{"formula": "Mg4Pd2GaAl", "sg": "P-6m2", "case": "indium-for-palladium substitution (next to 3 Al and 8 Mg), 1-in-8 replacement", "xc": "HSE06", "remark": "doubtful", "DOS near EF (about ±0.4 eV) [states/eV per atom]": 0.209}
{"formula": "Pd5BiAs", "sg": "P4/mmm", "case": "neutral bismuth-on-palladium antisite (11-fold site), periodic cell with 28 atoms", "xc": "HSE06", "DOS near EF (about ±0.4 eV) [states/eV per atom]": 0.411}
{"formula": "ZrTaNi2Ge4", "sg": "P4mm", "xc": "HISS", "remark": "doubtful: a missing or small moment may come from starting with too little spin, or none", "DOS near EF (about ±0.4 eV) [states/eV per atom]": 0.466}
{"formula": "TiTaB3", "sg": "Cmcm", "case": "neutral tantalum-on-titanium antisite, periodic cell with 50 atoms", "xc": "HSE06", "DOS near EF (about ±0.4 eV) [states/eV per atom]": 0.162}
{"formula": "zirconium diselenide (ZrSe2)", "sg": "P6_3/mmc", "case": "neutral zirconium vacancy (site 1 of 2), periodic cell with 36 atoms", "xc": "rVV10", "DOS near EF (about ±0.4 eV) [states/eV per atom]": 0.337}
{"formula": "ZrTi3N", "sg": "Pm-3m", "case": "neutral zirconium-on-titanium antisite, periodic cell with 40 atoms", "xc": "r2SCAN", "DOS near EF (about ±0.4 eV) [states/eV per atom]": 0.922}
{"formula": "Ca3Ni7B2", "sg": "C2/m", "case": "silver-for-nickel substitution (12-fold site), 1-in-21 replacement", "xc": "PBEsol", "DOS near EF (about ±0.4 eV) [states/eV per atom]": 0.393}
{"formula": "SrAl2Ge2", "sg": "Fmmm", "xc": "optB88-vdW", "remark": "doubtful: it relaxed to a cell whose proportions differ from the given one's by over 8%", "DOS near EF (about ±0.4 eV) [states/eV per atom]": 0.238}
{"formula": "Ta2W2Mo3P7", "sg": "P3m1", "xc": "r2SCAN+SOC", "remark": "doubtful", "DOS near EF (about ±0.4 eV) [states/eV per atom]": 0.342}
{"formula": "Mg2Au3Ag4", "sg": "C2/m", "case": "neutral magnesium interstitial, periodic cell with 36 atoms", "xc": "AM05", "DOS near EF (about ±0.4 eV) [states/eV per atom]": 0.268}
{"formula": "Pd2In3", "sg": "P-3m1", "case": "titanium-for-indium substitution (11-fold site), Ti doping level: 5.56%", "xc": "PBEsol", "DOS near EF (about ±0.4 eV) [states/eV per atom]": 0.348}
{"formula": "RhAu7", "sg": "Fm-3m", "xc": "PBEsol", "DOS near EF (about ±0.4 eV) [states/eV per atom]": 0.580}
{"formula": "Co3Ni4Cu", "sg": "P4mm", "xc": "r2SCAN", "DOS near EF (about ±0.4 eV) [states/eV per atom]": 0.918, "degree of spin polarisation around EF [%]": -68.46, "largest atomic spin magnetic moment [Bohr magnetons]": 1.978}
{"formula": "Nb5VMoMn", "sg": "Amm2", "xc": "BEEF-vdW", "DOS near EF (about ±0.4 eV) [states/eV per atom]": 1.014}
{"formula": "TaMoS4", "sg": "R3m", "case": "bismuth-for-tantalum substitution, 1-in-4 replacement", "xc": "rVV10", "DOS near EF (about ±0.4 eV) [states/eV per atom]": 0.230}
{"formula": "chromium mononitride (CrN)", "sg": "I4/m", "xc": "r2SCAN", "DOS near EF (about ±0.4 eV) [states/eV per atom]": 0.692}
{"formula": "Ca2MnIr4P3", "sg": "P-4m2", "case": "copper-for-iridium substitution (site 2 of 3), Cu doping level: 25%", "xc": "r2SCAN", "remark": "not the ground state", "DOS near EF (about ±0.4 eV) [states/eV per atom]": 0.541, "degree of spin polarisation around EF [%]": 6.37, "total spin moment per cell [Bohr magnetons]": 3.518, "largest atomic spin magnetic moment [Bohr magnetons]": 3.557}
{"formula": "La2Co3Ir3Rh4", "sg": "Imm2", "xc": "optPBE-vdW", "DOS near EF (about ±0.4 eV) [states/eV per atom]": 1.446, "degree of spin polarisation around EF [%]": -30.24, "largest atomic spin magnetic moment [Bohr magnetons]": 1.263}
{"formula": "Ti2WMn3", "sg": "P4/mmm", "case": "neutral tungsten-on-manganese antisite (8-fold site), periodic cell with 24 atoms", "xc": "OFR2", "DOS near EF (about ±0.4 eV) [states/eV per atom]": 0.661, "degree of spin polarisation around EF [%]": -20.99, "total spin moment per cell [Bohr magnetons]": 2.629, "largest atomic spin magnetic moment [Bohr magnetons]": 1.138}
{"formula": "MnReAl", "sg": "I4mm", "xc": "rSCAN", "DOS near EF (about ±0.4 eV) [states/eV per atom]": 0.562}
{"formula": "Co3Ni4Al7", "sg": "Pm", "xc": "r2SCAN", "DOS near EF (about ±0.4 eV) [states/eV per atom]": 0.515}
{"formula": "Ca3Zn8In3", "sg": "C2/m", "case": "silicon-for-indium substitution (8-fold site), 1-in-6 replacement", "xc": "LDA", "DOS near EF (about ±0.4 eV) [states/eV per atom]": 0.392}
{"formula": "La2Pd4ZnAl3", "sg": "C222", "xc": "rev-vdW-DF2", "DOS near EF (about ±0.4 eV) [states/eV per atom]": 0.675}
{"formula": "La2Ru3Ni", "sg": "R-3m", "case": "Hf substituting for La, 1 in 8", "xc": "optB88-vdW", "DOS near EF (about ±0.4 eV) [states/eV per atom]": 0.957}
{"formula": "Ti3Ta3Ge4", "sg": "C2", "case": "arsenic-for-germanium substitution (site 2 of 3), 1-in-12 replacement", "xc": "r2SCAN", "DOS near EF (about ±0.4 eV) [states/eV per atom]": 0.354}
{"formula": "PtCu2Al", "sg": "I-4m2", "case": "neutral Pt vacancy, 32-atom cell", "xc": "PBEsol", "DOS near EF (about ±0.4 eV) [states/eV per atom]": 0.348}
{"formula": "body-centered cubic gold", "case": "nickel substitutional, Ni doping level: 6.25%", "xc": "LDA", "DOS near EF (about ±0.4 eV) [states/eV per atom]": 0.422}
{"formula": "IrCuO4", "sg": "I4_1md", "case": "neutral iridium vacancy, periodic cell with 24 atoms", "xc": "HSE06", "DOS near EF (about ±0.4 eV) [states/eV per atom]": 0.290}
{"formula": "Sc4Pt2PdCu", "sg": "R-3m", "case": "gallium-for-platinum substitution, 1-in-8 replacement", "xc": "HSE06", "DOS near EF (about ±0.4 eV) [states/eV per atom]": 0.454}
{"formula": "calcium ferrate(IV) (CaFeO3)", "sg": "Pnma", "case": "neutral hydrogen interstitial, periodic cell with 40 atoms", "xc": "r2SCAN", "remark": "doubtful: the cells may differ in a second way, such as a distortion that only some of them made, so their differences needn't come from the stated change", "DOS near EF (about ±0.4 eV) [states/eV per atom]": 0.188, "degree of spin polarisation around EF [%]": -0.66}
{"formula": "Mg2Au9Ag", "sg": "P4/mmm", "case": "cadmium-for-magnesium substitution, 1-in-4 replacement", "xc": "r2SCAN", "DOS near EF (about ±0.4 eV) [states/eV per atom]": 0.273}
{"formula": "Co2Pt5Ni5", "sg": "C2/m", "case": "neutral cobalt vacancy, periodic cell with 36 atoms", "xc": "optPBE-vdW", "DOS near EF (about ±0.4 eV) [states/eV per atom]": 1.400, "degree of spin polarisation around EF [%]": -38.48, "total spin moment per cell [Bohr magnetons]": 23.34, "largest atomic spin magnetic moment [Bohr magnetons]": 1.920}